First-principles data

Task: estimate the r²SCAN+rVV10 on rescaled rev-vdW-DF2 geometries result for substitutional Pd at a site 3.7 Å below the Rh(100) surface (remark: the same calculation in rev-vdW-DF2 missed its lab check on pure metals).
Answer: ΔE_sub (Pd from Pd(s), Rh to Rh(s)) 0.29 eV

Q: What does r²SCAN+rVV10 give for the etch step (*N)GeF3 + HF(g) → *NH + GeF4(g) (HF breaking the last Ge-N back bond; once the site has reacted with 2 HF; Ge in place of the reacting Si atom; the site also has a dative bond to *NH; the site also has a dative bond to *NH2) on NH2/NH-terminated β-Si3N4(0001) (6.0 NH2/nm², 6.0 NH/nm²) (1.50 nm² supercell) (remark: other bonds change too; the reference surface relaxed to a lower form)?
A: The product N-H bond length (new bond) is 1.01 Å.

Q: What does PBEsol on HSE06 geometries give for F at an interstitial site adjacent to substitutional Se (F_i–Se_Si) in c-silicon (charge 0, spin 1/2, about Cs symmetry, nucleus: Si with 4 Si at 2.34 to 2.36 Å, 5.79 Å from the atom with the most spin, mean of 2 alike) (remark: probably depends on the cell's size; sensitive to the k-mesh; the isotropic part lacks core polarization)?
A: The ²⁹Si Fermi contact term is -15.9 MHz and the b(²⁹Si) (A∥ = a + 2b) is -0.19 MHz.

Task: estimate the r²SCAN-D4/SMD//B3LYP-D4 result for F⁻ attack, with NH4⁺, on the Si-Si bond of SiH(OH)-Si in water, at an edge site of a ten-atom Si cluster capped with H that models a Si(100) surface (extra explicit H2O: 3, etchant: 1 mol/L, preassociated, mechanism: associative) (remark: this method missed its lab check).
Answer: relative Gibbs energy of the post-reaction complex (25 °C, separated reactants as zero) -47.2 kJ mol⁻¹